compound  space group  case  theory  remark  surface formation energy [J m⁻²]
(10-10)-oriented BeSTe2Zn2 surface  P63mc, no. 186  6.9 Å thick  r2SCAN+rVV10+SOC  doubtful: it includes the strain energy of another functional's geometry  0.38
titanium indium antimonide Ti5In2Sb  I4/mmm, no. 139  (100) facet, 8.3 Å thick  WC  doubtful: it includes the strain energy of another functional's geometry  1.57
RuIr3  P63/mmc  (0001) surface, 10.9 Å film  SG4  doubtful: it includes the strain energy of another functional's geometry  2.82
(10-10)-oriented Hf6PSi2 surface  P-62m, no. 189  6.2 Å thick  SOGGA  doubtful: it includes the strain energy of another functional's geometry  2.56
CdHgSe2  Cm  (010) surface, 8.7 Å film  r2SCAN meta-GGA  -  0.26
K2PtH4  P42/mnm  (100) surface, 5.6 Å film  TM  doubtful: it includes the strain energy of another functional's geometry  0.26
tantalum aluminum oxide Ta2AlO6  P42/mnm, no. 136  (100) facet, 4.6 Å thick  DFT-LDA  doubtful: it includes the strain energy of another functional's geometry  1.57
Hf-Au-Zn compound HfAu2Zn  Fm-3m, no. 225  (110) facet, 9.2 Å thick  DFT-LDA  -  1.97
Y3Cu2Zn4  C2/m  (110) surface, 7.9 Å film  HSE06 hybrid DFT  doubtful: it includes the strain energy of another functional's geometry  1.21
sanguite (potassium copper trichloride)  -  (001) facet, 8.6 Å thick  vdW-DF2  not the ground state; doubtful: it includes the strain energy of another functional's geometry  0.40
plutonium germanide PuGe3  Pm-3m, no. 221  (111) facet, 9.7 Å thick  PBEsol+D3(BJ)  not the ground state; doubtful: it includes the strain energy of another functional's geometry  1.75
tantalum titanium silicide TaTi2Si3  P2/m, no. 10  (100) facet, 8.4 Å thick  TM  doubtful: it includes the strain energy of another functional's geometry  2.22
La-Y-Al compound LaY4Al5  P4/mmm, no. 123  (110) facet, 10.2 Å thick  r2SCAN meta-GGA  -  1.07
(010)-oriented Cl2F4Rb2W surface  C2/m, no. 12  6.2 Å thick  r2SCAN+SOC  doubtful: it includes the strain energy of another functional's geometry  0.32
(001)-oriented ClO3PbV surface  Pnma, no. 62  3.6 Å thick  PET-MAD-S 1.6 (machine-learned potential)  -  0.29
Ti-V-Al compound TiVAl2  I4/mmm, no. 139  (100) facet, 7.7 Å thick  GGA-PBEsol  -  1.93
Fr2ThI6  P-3m1  (0001) surface, 13.7 Å film  GGA-PBEsol  -  0.04
(100)-oriented FH2K3 surface  Immm, no. 71  7.7 Å thick  r2SCAN+rVV10  -  0.43
Ag-Al compound Ag8Al  I4/mmm, no. 139  (001) facet, 4.1 Å thick  r2SCAN meta-GGA  -  1.04
(010)-oriented BrFr2N2 surface  C2/m, no. 12  9.9 Å thick  r2SCAN meta-GGA  -  0.17
(100)-oriented ErFS surface  P4/nmm, no. 129  5.6 Å thick  MACE-MPA-0 (machine-learned potential)  not the ground state  0.73
beryllium zinc telluride BeZn2Te3  Imm2, no. 44  (100) facet, 8.4 Å thick  r2SCAN+rVV10  doubtful: it includes the strain energy of another functional's geometry  0.46
CsAcS2  R3m  (11-20) surface, 8.8 Å film  mBEEF  doubtful: it includes the strain energy of another functional's geometry  0.52
lanthanum gallium selenide La5GaSe4  I4/m, no. 87  (100) facet, 19.2 Å thick  MACE-MPA-0 (machine-learned potential)  -  0.78
(11-20)-oriented CdHg3S2Te2 surface  R3m, no. 160  6.6 Å thick  HISS  doubtful: it includes the strain energy of another functional's geometry  0.19
barium gold copper arsenide Ba2AuCuAs2  P-6m2, no. 187  (11-20) facet, 11.0 Å thick  PET-MAD-S 1.6 (machine-learned potential)  -  0.68
Co-Pd-Ni compound Co2PdNi2  I4/mmm, no. 139  (110) facet, 7.2 Å thick  EAM (force field)  -  1.83
La3In2Ga  P-3m1  (10-10) surface, 14.1 Å film  GGA-PBEsol  -  0.99
Pd-Au-Sn compound Pd4Au3Sn  I4/mmm, no. 139  (100) facet, 8.4 Å thick  GGA-PBEsol  -  1.40
lanthanum ruthenium iridium phosphide LaRuIrP2  P4/nmm, no. 129  (100) facet, 6.3 Å thick  r2SCAN meta-GGA  -  1.53
Ba-Au compound BaAu5  P6/mmm, no. 191  (10-10) facet, 4.0 Å thick  HSE06 hybrid DFT  doubtful: it includes the strain energy of another functional's geometry  0.89
magnesium orthovanadate (Mg3V2O8)  R-3m, no. 166  (0001) facet, 9.1 Å thick  MS2  doubtful: it includes the strain energy of another functional's geometry  1.67